CuAg2PO4 in P21/c / r²SCAN+rVV10 / volume per atom: 12.4 Å^3/atom
MgZrSnO4 in Pnma / r²SCAN+rVV10 / theoretical density: 5.49 g cm⁻³ / ΔE vs. competing phases: 188 meV atom⁻¹ / cohesive energy per atom: 5.96 eV/atom
Cu3Ni2 in P-3m1, double counting: fixed, bands: r2scan, kelvin: 600 / r²SCAN+DMFT at 600 K with a fixed double counting, paramagnetic / E_g (DMFT, paramagnetic): 0.0 eV / largest instantaneous local magnetic moment along one axis from DMFT: 0.97 μ_B
Al19Co6 in C2/m / PBEsol+DMFT at 600 K with a fixed double counting, paramagnetic / E_g (DMFT, paramagnetic): 0.0 eV / effective mass enhancement from dynamical mean-field theory: 1.13 / γ_DMFT per f.u.: 18.9 mJ/(mol K²) / equal-time local moment from DMFT: 1.33 μ_B / long-lived local magnetic moment (DMFT): 0.06 μ_B
Cr2Y2S5 in R-3m / r²SCAN+rVV10 / formation enthalpy: -1.63 eV/atom
AlIn2O4 in P-1 / r2SCAN meta-GGA / formation enthalpy: -2.19 eV/atom
Cu3Ag2O4 in C2/m / r²SCAN+U / volume per atom: 11.6 Å^3/atom
SrAg2SnO4 in C2/m / r2SCAN meta-GGA / computed band gap: 1.14 eV
BeCuSCl in R3m / r2SCAN meta-GGA / theoretical density: 3.55 g cm⁻³ / ΔE vs. competing phases: 107 meV atom⁻¹ / cohesive energy per atom: 3.89 eV/atom
RuY2LuGdBr5 in P1 / HSE06 hybrid DFT / computed smallest valence-to-conduction band separation at the same k-point: 0.60 eV
HfFeMnN3 in P3m1 / r2SCAN meta-GGA / largest site-resolved magnetic moment: 3.36 μ_B / magnetisation μ_0M: 0.00 T / energy by which FM order is favored over the best competing order: -390 meV per magnetic atom
CdSnGe2Te4 in P4/mmm, start: HSE06 / G0W0 from HSE06 with spin-orbit coupling / G₀W₀ margin of the topological class: 0.01 eV / E_inv (G0W0, negative for inverted bands): -1.00 eV / lasting inversion energy from one-shot GW: 0.00 eV
Mn2Ba3As2Te2 in R-3m / r²SCAN+rVV10 / net magnetic moment μ: 0.00 μB/atom
Cr8Ga3CuSe16 in P-4m2 / r2SCAN meta-GGA / net magnetic moment μ: 0.91 μB/atom
CrVNb2As4 in P2/m, (110) slab / r2SCAN meta-GGA / work function φ: 4.92 eV
Pd3NiO4 in P2/m / r²SCAN+U+rVV10 (remark: the magnetic order is undecided) / largest site-resolved magnetic moment: 1.61 μ_B / magnetisation μ_0M: 0.22 T / Fermi-level spin polarization magnitude: 3 % / energy by which FM order is favored over the best competing order: 2.6 meV per magnetic atom